Computed values

Formula  Space group  Theory  Remark  Energy of mixing from NbWS3Te and NbWS3Se in the Pmm2 structure [meV/atom]
Nb2W2S6TeSe  Pm  PET-OMat-S (machine-learned potential)  doubtful: it includes the strain energy of another functional's geometry  -0.026